We ran revPBE+D3 on Na2CO3 in C2/m (remark: doubtful) and found that its hole mass (harmonic mean over directions) is 3.284 m_e.
We ran r2SCAN+D3(BJ)-ATM on Zn4Cd2S3Te3 in Cm, monoclinic (remark: doubtful) and found that its hole mass (harmonic mean over directions) is 0.292 m_e.
When B4NP3 in R3m is calculated with r2SCAN, the hole mass (harmonic mean over directions) is 0.308 m_e.
When ordered CsTa0.5Nb0.5O3 in P4/mmm, tetragonal is calculated with r2SCAN (remark: doubtful), the hole mass (harmonic mean over directions) is 0.586 m_e.
When ordered Sn0.5Ge0.5Se0.75Te0.25 in Pm, monoclinic (+1.6% uniaxial strain along [010]) is calculated with rev-vdW-DF2, the hole mass (harmonic mean over directions) is 0.237 m_e, the energy relative to the unstrained cell is 0.884 meV/atom and the uniaxial stress, positive in tension is 0.730 GPa.
We ran GFN1-xTB (tight binding) on GeSi5 in Imm2, orthorhombic (+3.6% shear strain between [100] and [001]) (remark: doubtful: the gap is so narrow that the bands may be inverted) and found that its hole mass (harmonic mean over directions) is 0.295 m_e.
When NaCrO2 (sodium chromite) in C2/m, monoclinic (+3% biaxial strain in the (001) plane, other dimensions held) is calculated with PBEsol, the hole mass (harmonic mean over directions) is 2.458 m_e, the largest spin moment on one atom is 2.736 μB, the energy relative to the unstrained cell is 17.46 meV/atom and the mean in-plane stress, positive in tension is 9.225 GPa.
When Sn3ZnO4 in P4mm, tetragonal is calculated with LDA, the hole mass (harmonic mean over directions) is 0.956 m_e.
When a freestanding sheet of TlI (thallium iodide) is calculated with r2SCAN, the hole mass (harmonic mean over directions) is 0.358 m_e.
We ran GLLB-SC on Ge3Si3N8 in C2 (+1% uniaxial strain along [100]) (remark: doubtful) and found that its hole mass (harmonic mean over directions) is 1.661 m_e.
We ran SCAN on low-temperature lithium arsenate (+2.4% uniaxial strain along [001], other dimensions held) and found that its hole mass (harmonic mean over directions) is 2.990 m_e.
We ran LAK on Pb6SeTe5 in P-3m1, trigonal (+2% uniaxial strain along [11-20], other dimensions held) (remark: doubtful) and found that its hole mass (harmonic mean over directions) is 0.142 m_e.
We ran TPSS on a sheet of Sn2GeSe6 and found that its hole mass (harmonic mean over directions) is 0.335 m_e.
We ran rev-vdW-DF2 on ordered BaZr0.5Ti0.5O3 in Amm2, orthorhombic (-1.5% biaxial strain in the (001) plane) (remark: doubtful) and found that its hole mass (harmonic mean over directions) is 1.247 m_e.
When a freestanding sheet of PbCl2 (lead chloride) is calculated with r2SCAN, the hole mass (harmonic mean over directions) is 1.807 m_e and the mean in-plane Young's modulus of the sheet is 16.41 N/m.
When Pb3Sn2Se2Te3 in I4mm (+3% uniaxial strain along [110]) is calculated with PBEsol (remark: doubtful: the gap is so narrow that the bands may be inverted), the hole mass (harmonic mean over directions) is 0.174 m_e.
We ran PW91 on a sheet of CrSBr and found that its hole mass (harmonic mean over directions) is 0.476 m_e and its largest spin moment on one atom is 2.759 μB.
When a freestanding sheet of ZrHf2S2Se4 (+2.25% uniaxial strain in its plane, at right angles to a shortest lattice vector) is calculated with LDA, the hole mass (harmonic mean over directions) is 0.189 m_e.
We ran PBE on beta-tridymite SiO2 in P63/mmc (-1% biaxial strain in the (11-20) plane) (remark: doubtful) and found that its hole mass (harmonic mean over directions) is 1.490 m_e and its energy relative to the unstrained cell is 2.548 meV/atom.
When ordered LuTa0.5Nb0.5O4 in P2, monoclinic (+2.4% biaxial strain in the (010) plane) is calculated with r2SCAN, the hole mass (harmonic mean over directions) is 1.674 m_e.
We ran r2SCAN on ordered Zr0.75Ti0.25O2 in Amm2, orthorhombic (at 12 GPa) (remark: doubtful) and found that its hole mass (harmonic mean over directions) is 1.737 m_e.
We ran PBE on CsRbTeI6 in F-43m (+1.5% uniaxial strain along [001]) (remark: doubtful) and found that its hole mass (harmonic mean over directions) is 0.922 m_e.
We ran LDA on CdCs2Se2O6 in R-3m, rhombohedral (-1.5% biaxial strain in the (10-10) plane) and found that its hole mass (harmonic mean over directions) is 1.629 m_e, its energy relative to the unstrained cell is 2.563 meV/atom and its mean in-plane stress, positive in tension is -1.427 GPa.
We ran PBEsol on Zn2CdS2Se in P3m1, trigonal (-1.2% biaxial strain in the (0001) plane) and found that its hole mass (harmonic mean over directions) is 0.293 m_e, its energy relative to the unstrained cell is 2.661 meV/atom and its mean in-plane stress, positive in tension is -1.450 GPa.